Calculated properties

Task: estimate the PBE0-D3(BJ)/SMD//B3LYP-D4 result for aqueous acidic Si–N hydrolysis in a silicon nitride cluster model (ring Si(OH)$_{2}$NH(SiH$_{2}$NH), site Si(OH)$_{2}$-NH, acid H$_{3}$O⁺) (3 additional explicit water molecules, 1 M etchant, associative mechanism) (remark: this method missed its lab check; ωB97M-V's Si-N barriers are far below those from measured etch rates).
Answer: ΔG‡ at 25 °C (maximum rise in G from the reactants or any prior minimum) 13.7 kJ/mol and decadic logarithm of the Eyring–Polanyi rate per bond in s⁻¹ at 25 °C with etchant at 1 mol dm⁻³ 10.4

Task: estimate the LC-ωPBE-D3(BJ)/SMD//B3LYP-D4 result for the aqueous Si(NH$_{2}$)$_{3}$-NHSi(CH$_{3}$)$_{3}$ + HF$_{2}$⁻ reaction (Si–N cleavage, SiCN cluster model) (3 additional explicit water molecules, 1 M etchant, associative mechanism) (remark: this method missed its lab check; probably overstates the barrier, as another protonated group would leave first; ωB97M-V's Si-N barriers are far below those from measured etch rates).
Answer: ΔG‡ at 25 °C (maximum rise in G from the reactants or any prior minimum) 42.6 kJ/mol and decadic logarithm of the Eyring–Polanyi rate per bond in s⁻¹ at 25 °C with etchant at 1 mol dm⁻³ 5.3

Task: estimate the PBE0-D3(BJ)/SMD//B3LYP-D4 result for aqueous-phase Si–N bond cleavage by H2O in the silicon nitride model cluster Si(NH$_{2}$)$_{2}$F-NH$_{2}$ (microsolvated by 3 additional waters, in pure water, associative channel, not the lowest located) (remark: this method missed its lab check; ωB97M-V's Si-N barriers are far below those from measured etch rates).
Answer: ΔG‡ at 25 °C (maximum rise in G from the reactants or any prior minimum) 54.9 kJ/mol

Task: estimate the ωB97M-V/SMD//B3LYP-D4 result for the breaking of the Ga-O bond in a cluster model of Ga$_{2}$O$_{3}$, GaF$_{2}$(H$_{2}$O)-OGa(OH)$_{2}$(H$_{2}$O), by aqueous H$_{2}$O$_{2}$ along a pathway that preserves the latter's O-O bond (plus 3 explicit H2O, etchant conc. 1 M, route beginning with attachment of the incoming group to the metal) (remark: this method missed its lab check; the metal has fewer neighbors than in many solids, so may react far more easily than its film; the metal may hold too few waters; ωB97M-V's barriers on metals are below measured ones; forms with a further bridge, which can be much lower, were left out).
Answer: ΔG‡ at 25 °C (maximum rise in G from the reactants or any prior minimum) 48.7 kJ/mol and decadic logarithm of the Eyring–Polanyi rate per bond in s⁻¹ at 25 °C with etchant at 1 mol dm⁻³ 4.3

Task: estimate the r2SCAN-D4/SMD//B3LYP-D4 result for the aqueous SiH$_{3}$-H + OH⁻ reaction (Si-H bond broken) (with 3 extra explicit water molecules and 1 M etchant, via an associative route other than the lowest route identified) (remark: this method missed its lab check).
Answer: ΔG‡ at 25 °C (maximum rise in G from the reactants or any prior minimum) 65.1 kJ/mol

Q: What does ωB97M-V/C-PCM//B3LYP-D4 give for the aqueous cleavage of the Ge-Ge bond of Ge(SiH3)2(OH)-GeH3 (a cluster model of SiGe) by HF (3 further explicit waters, etchant at 1 mol/L, an alternative to the lowest path found, direct path with no adduct) (remark: this method missed its lab check; ωB97M-V's barriers for Ge and SiGe are far above those from measured etch rates)?
A: The ΔG‡ at 25 °C (maximum rise in G from the reactants or any prior minimum) is 151.2 kJ/mol.

Task: estimate the ωB97M-V/C-PCM//B3LYP-D4 result for the reaction in which aqueous peracetic acid oxidizes the silicon–hydrogen bond of the Si(GeH$_{3}$)(SiH$_{3}$)(OH)-H cluster model for SiGe (microsolvated by 3 additional H2O, c(etchant) = 1 mol/L, oxidation in multiple steps) (remark: this method missed its lab check).
Answer: ΔG‡ at 25 °C (maximum rise in G from the reactants or any prior minimum) 111.7 kJ/mol and decadic logarithm of the Eyring–Polanyi rate per bond in s⁻¹ at 25 °C with etchant at 1 mol dm⁻³ -6.8

Q: What does ωB97M-V/SMD//B3LYP-D4 give for the aqueous cleavage of the Si-C bond of Si(OH)3-CH2NH2 (a cluster model of a low-k film, as made or after a plasma) by F⁻ (3 further explicit waters, etchant at 1 mol/L, associative path) (remark: this method missed its lab check)?
A: The ΔG‡ at 25 °C (maximum rise in G from the reactants or any prior minimum) is 112.1 kJ/mol, the decadic logarithm of the Eyring–Polanyi rate per bond in s⁻¹ at 25 °C with etchant at 1 mol dm⁻³ is -6.8 and the per-bond log_10(k$_{TST}$/L mol⁻¹ s⁻¹) at 25 °C in the dilute limit is -6.8.

Task: estimate the LC-ωPBE-D3(BJ)/SMD//B3LYP-D4 result for acidic Y–O hydrolysis (cluster: Y(OH)F(H$_{2}$O)-OY(OH)$_{2}$(H$_{2}$O), model for: Y$_{2}$O$_{3}$, etchant: aq. H$_{3}$O⁺) (3 additional explicit water molecules, 1 M etchant, hydrolysis) (remark: this method missed its lab check; the metal has fewer neighbors than in many solids, so may react far more easily than its film; the metal may hold too few waters; ωB97M-V's barriers on metals are below measured ones; forms with a further bridge, which can be much lower, were left out).
Answer: ΔG‡ at 25 °C (maximum rise in G from the reactants or any prior minimum) 45.8 kJ/mol and decadic logarithm of the Eyring–Polanyi rate per bond in s⁻¹ at 25 °C with etchant at 1 mol dm⁻³ 4.8

Task: estimate the ωB97M-V/SMD//B3LYP-D4 result for the aqueous cleavage of the Si-N bond of Si(OH)3-N(SiH3)2 (a cluster model of silicon nitride) by NH3 (3 further explicit waters, etchant at 1 mol/L, associative path) (remark: this method missed its lab check; ωB97M-V's Si-N barriers are far below those from measured etch rates).
Answer: ΔG‡ at 25 °C (maximum rise in G from the reactants or any prior minimum) 112.0 kJ/mol, decadic logarithm of the Eyring–Polanyi rate per bond in s⁻¹ at 25 °C with etchant at 1 mol dm⁻³ -6.8 and per-bond log_10(k$_{TST}$/L mol⁻¹ s⁻¹) at 25 °C in the dilute limit -6.8

Q: What does PBE0-D3(BJ)/SMD//B3LYP-D4 give for the aqueous cleavage of the Ge-S bond of Ge(OH)3-SGeH3 (a cluster model of sulfur-passivated germanium) by water (microsolvated by 3 additional waters, in pure water, associative channel, not the lowest located) (remark: this method missed its lab check)?
A: The ΔG‡ at 25 °C (maximum rise in G from the reactants or any prior minimum) is 82.3 kJ/mol.

Q: What does PBE0-D3(BJ)/SMD//B3LYP-D4 give for the oxidative reaction between the HO$_{2}$⁻ ion and the Si–H bond of Si(SiH$_{3}$)F$_{2}$–H (a molecular model of silicon) in aqueous medium (3 additional explicit water molecules, 1 M etchant, stepwise oxidation, alternative to the lowest pathway found) (remark: this method missed its lab check; rough, as a constrained structure stands in for a saddle)?
A: The ΔG‡ at 25 °C (maximum rise in G from the reactants or any prior minimum) is 51.0 kJ/mol.

Task: estimate the ωB97M-V/SMD//B3LYP-D4 result for the aqueous cleavage of the Al-Sb bond of Al(OH)2(H2O)-SbH2 (a cluster model of AlSb) by acid hydrolysis with H3O⁺ (3 further explicit waters, etchant at 1 mol/L, hydrolysis) (remark: this method missed its lab check; the metal has fewer neighbors than in many solids, so may react far more easily than its film; the metal may hold too few waters; ωB97M-V's barriers on metals are below measured ones).
Answer: ΔG‡ at 25 °C (maximum rise in G from the reactants or any prior minimum) 34.7 kJ/mol and decadic logarithm of the Eyring–Polanyi rate per bond in s⁻¹ at 25 °C with etchant at 1 mol dm⁻³ 6.7

Task: estimate the DLPNO-CCSD(T)/CBS//B3LYP-D4 plus ωB97M-V/SMD solvation result for hydrolytic cleavage of the silicon–oxygen bond of the SiO$_{2}$ model compound SiF$_{3}$-OSiH$_{3}$ facilitated by aqueous H$_{3}$PO$_{4}$ (3 additional explicit water molecules, 1 M etchant, associative mechanism) (remark: this method missed its lab check).
Answer: ΔG‡ at 25 °C (maximum rise in G from the reactants or any prior minimum) 58.5 kJ/mol and decadic logarithm of the Eyring–Polanyi rate per bond in s⁻¹ at 25 °C with etchant at 1 mol dm⁻³ 2.5

Task: estimate the ωB97M-V/SMD//B3LYP-D4 result for acidic W–O hydrolysis (cluster: WO$_{2}$(OH)-OWO$_{2}$OH, model for: WO$_{3}$, etchant: aq. H$_{3}$O⁺) (3 additional explicit water molecules, 1 M etchant, hydrolysis) (remark: this method missed its lab check; probably too high, as the hydronium must stay beside the bond; the metal has fewer neighbors than in many solids, so may react far more easily than its film; the metal may hold too few waters; ωB97M-V's barriers on metals are below measured ones; forms with a further bridge, which can be much lower, were left out).
Answer: ΔG‡ at 25 °C (maximum rise in G from the reactants or any prior minimum) 47.6 kJ/mol and decadic logarithm of the Eyring–Polanyi rate per bond in s⁻¹ at 25 °C with etchant at 1 mol dm⁻³ 4.4

Task: estimate the DLPNO-CCSD(T)/CBS//B3LYP-D4 plus ωB97M-V/SMD solvation result for acidic Si–O hydrolysis (cluster: Si(OSiH$_{3}$)$_{2}$(OH)-OSiH$_{3}$, model for: SiO$_{2}$, etchant: aq. H$_{3}$O⁺) (3 additional explicit water molecules, 1 M etchant, associative mechanism) (remark: this method missed its lab check; probably too high, as the hydronium must stay beside the bond).
Answer: ΔG‡ at 25 °C (maximum rise in G from the reactants or any prior minimum) 97.1 kJ/mol and decadic logarithm of the Eyring–Polanyi rate per bond in s⁻¹ at 25 °C with etchant at 1 mol dm⁻³ -4.2

Task: estimate the LC-ωPBE-D3(BJ)/SMD//B3LYP-D4 result for the aqueous cleavage of the Si-O bond of Si(NH2)3-OSiH3 (a cluster model of silicon oxynitride) by H3PO4 (3 further explicit waters, etchant at 1 mol/L, an alternative to the lowest path found, associative path) (remark: this method missed its lab check).
Answer: ΔG‡ at 25 °C (maximum rise in G from the reactants or any prior minimum) 124.8 kJ/mol

Q: What does LC-ωPBE-D3(BJ)/SMD//B3LYP-D4 give for the aqueous cleavage of the Si-O bond of Si(CH3)2-O in the ring Si(CH3)2O(SiH2O)2 (a cluster model of a low-k organosilicate) by water (microsolvated by 3 additional waters, in pure water, associative channel, not the lowest located) (remark: this method missed its lab check)?
A: The ΔG‡ at 25 °C (maximum rise in G from the reactants or any prior minimum) is 132.2 kJ/mol.

Q: What does ωB97M-V/SMD//B3LYP-D4 give for the aqueous cleavage of the Si-C bond of SiF-CH2 at a corner of the cage Si4(CH2)6, whose other corners bear H (a cluster model of SiC) by acid hydrolysis with H3O⁺ (3 added explicit waters, c(etchant) = 1 mol/L, direct no-adduct path instead of the lowest path located) (remark: this method missed its lab check; rough, as a constrained structure stands in for a saddle; probably too high, as the hydronium must stay beside the bond)?
A: The ΔG‡ at 25 °C (maximum rise in G from the reactants or any prior minimum) is 190.2 kJ/mol.

Q: What does r2SCAN-D4/SMD//B3LYP-D4 give for the aqueous cleavage of the Si-O bond of SiF3-OSi(CH3)3 (a cluster model of a silylated oxide or low-k film) by HF with H3O⁺ (3 more waters included explicitly, 1 mol dm⁻³ etchant with its components already associated, proceeds associatively) (remark: this method missed its lab check)?
A: The ΔG‡ at 25 °C (maximum rise in G from the reactants or any prior minimum) is 54.4 kJ/mol and the lg(k/s⁻¹) per bond from Eyring theory at 25 °C and c(preassociated etchant) = 1 mol/L is 3.3.

Q: What does ωB97M-V/C-PCM//B3LYP-D4 give for Si-Si bond cleavage in SiH$_{2}$(OH)-SiH$_{3}$ (a cluster model of silicon) by HF in aqueous solution (with 3 extra explicit water molecules and 1 M etchant, via an associative route other than the lowest route identified) (remark: this method missed its lab check)?
A: The ΔG‡ at 25 °C (maximum rise in G from the reactants or any prior minimum) is 94.2 kJ/mol.

Task: estimate the r2SCAN-D4/SMD//B3LYP-D4 result for the reaction of H$_{2}$SO$_{4}$ with Si(OSiH$_{3}$)(OH)$_{2}$–OSiH$_{3}$ (model compound for SiO$_{2}$) that cleaves the Si–O linkage in aqueous solution (3 more waters included explicitly, 1 mol dm⁻³ etchant with its components already associated, proceeds associatively) (remark: this method missed its lab check).
Answer: ΔG‡ at 25 °C (maximum rise in G from the reactants or any prior minimum) 70.3 kJ/mol and lg(k/s⁻¹) per bond from Eyring theory at 25 °C and c(preassociated etchant) = 1 mol/L 0.5

Q: What does ωB97M-V/C-PCM//B3LYP-D4 give for Si-N bond breaking in silicon nitride (modeled by the cluster Si(OH)$_{3}$-NH$_{2}$) by an aqueous HF/HOAc etchant (3 more waters included explicitly, 1 mol dm⁻³ etchant with its components already associated, proceeds associatively) (remark: this method missed its lab check; ωB97M-V's Si-N barriers are far below those from measured etch rates)?
A: The ΔG‡ at 25 °C (maximum rise in G from the reactants or any prior minimum) is 16.3 kJ/mol and the lg(k/s⁻¹) per bond from Eyring theory at 25 °C and c(preassociated etchant) = 1 mol/L is 9.9.

Q: What does r2SCAN-D4/SMD//B3LYP-D4 give for aqueous F⁻ attack on cluster-modeled low-k organosilicate (Si(CH$_{3}$)(OH)$_{2}$-OSiH$_{3}$) with Si-O bond rupture (3 additional explicit water molecules, 1 M etchant, associative mechanism) (remark: this method missed its lab check)?
A: The ΔG‡ at 25 °C (maximum rise in G from the reactants or any prior minimum) is 56.5 kJ/mol and the decadic logarithm of the Eyring–Polanyi rate per bond in s⁻¹ at 25 °C with etchant at 1 mol dm⁻³ is 2.9.

Q: What does LC-ωPBE-D3(BJ)/SMD//B3LYP-D4 give for Si–C bond oxidation by H$_{2}$O$_{2}$ in aqueous solution for the Si(OSiH$_{3}$)$_{3}$-CH$_{3}$ cluster model of low-k organosilicate glass (etchant conc. 1 M, 3 added explicit waters, alternate to the lowest path located, single-step oxidation mechanism) (remark: this method missed its lab check)?
A: The ΔG‡ at 25 °C (maximum rise in G from the reactants or any prior minimum) is 197.5 kJ/mol.

Task: estimate the r2SCAN-D4/SMD//B3LYP-D4 result for Si-N bond breaking by H2O (H$_{3}$PO$_{4}$-assisted, aqueous, Si3N4 cluster model Si(OH)$_{2}$F-NHSiH$_{3}$) (3 additional explicit water molecules, 1 M etchant, associative mechanism) (remark: this method missed its lab check; ωB97M-V's Si-N barriers are far below those from measured etch rates).
Answer: ΔG‡ at 25 °C (maximum rise in G from the reactants or any prior minimum) 32.0 kJ/mol and decadic logarithm of the Eyring–Polanyi rate per bond in s⁻¹ at 25 °C with etchant at 1 mol dm⁻³ 7.2

Task: estimate the LC-ωPBE-D3(BJ)/SMD//B3LYP-D4 result for wet-chemical oxidation of the Ge-H bond in Ge(GeH$_{3}$)$_{3}$-H (cluster model for Ge) with an aqueous H$_{2}$O$_{2}$ solution (oxidation by a one-step mechanism, 1 mol dm⁻³ etchant, 3 explicit water molecules added) (remark: this method missed its lab check; B3LYP-D4 and ωB97M-V disagree, so the saddle may be misplaced; ωB97M-V's barriers for Ge and SiGe are far above those from measured etch rates).
Answer: ΔG‡ at 25 °C (maximum rise in G from the reactants or any prior minimum) 173.3 kJ/mol and decadic logarithm of the Eyring–Polanyi rate per bond in s⁻¹ at 25 °C with etchant at 1 mol dm⁻³ -17.6

Q: What does ωB97M-V/SMD//B3LYP-D4 give for the aqueous cleavage of the Si-O bond of Si(OH)2F-OSiH3 (a cluster model of SiO2) by OH⁻ with N(CH3)4⁺ (3 further explicit waters, etchant at 1 mol/L, its parts already together, an alternative to the lowest path found, associative path) (remark: this method missed its lab check)?
A: The ΔG‡ at 25 °C (maximum rise in G from the reactants or any prior minimum) is 59.4 kJ/mol.

Task: estimate the r2SCAN-D4/SMD//B3LYP-D4 result for the splitting of the Ge–H bond in GeH(GeH$_{3}$)(OH)–H (a cluster mimicking Ge) by molecular water under aqueous conditions (3 additional explicit water molecules, pure water, direct pathway without an adduct) (remark: this method missed its lab check; ωB97M-V's barriers for Ge and SiGe are far above those from measured etch rates).
Answer: ΔG‡ at 25 °C (maximum rise in G from the reactants or any prior minimum) 137.0 kJ/mol and log10 of the per-bond transition state theory rate in s⁻¹ at 25 °C in pure H2O -11.2

Q: What does r2SCAN-D4/SMD//B3LYP-D4 give for the aqueous cleavage of the Si-O bond of SiF3-OGe(OH)3 (a cluster model of SiGe's oxide) by water (helped by H3PO4) (3 further explicit waters, etchant at 1 mol/L, associative path) (remark: this method missed its lab check)?
A: The ΔG‡ at 25 °C (maximum rise in G from the reactants or any prior minimum) is 41.9 kJ/mol and the decadic logarithm of the Eyring–Polanyi rate per bond in s⁻¹ at 25 °C with etchant at 1 mol dm⁻³ is 5.5.

Q: What does r2SCAN-D4/SMD//B3LYP-D4 give for Ga–As bond oxidation in Ga(OH)$_{2}$(H$_{2}$O)-AsH$_{2}$ (GaAs model cluster) by aqueous HO$_{2}$⁻ (microsolvated by 3 additional H2O, c(etchant) = 1 mol/L, oxidation in multiple steps) (remark: this method missed its lab check; leaves out a competing branch in which the oxidant splits; B3LYP-D4 and ωB97M-V disagree, so the saddle may be misplaced; the metal has fewer neighbors than in many solids, so may react far more easily than its film; the metal may hold too few waters; ωB97M-V's barriers on metals are below measured ones)?
A: The ΔG‡ at 25 °C (maximum rise in G from the reactants or any prior minimum) is 51.0 kJ/mol and the decadic logarithm of the Eyring–Polanyi rate per bond in s⁻¹ at 25 °C with etchant at 1 mol dm⁻³ is 3.9.

Q: What does LC-ωPBE-D3(BJ)/SMD//B3LYP-D4 give for Si–N bond cleavage in Si(NHSiH$_{3}$)(NH$_{2}$)$_{2}$-NH$_{2}$ (silicon nitride cluster model) via acid hydrolysis with aqueous H$_{3}$O⁺ (with 3 extra explicit water molecules and 1 M etchant, via an associative route other than the lowest route identified) (remark: this method missed its lab check; ωB97M-V's Si-N barriers are far below those from measured etch rates)?
A: The ΔG‡ at 25 °C (maximum rise in G from the reactants or any prior minimum) is 37.3 kJ/mol.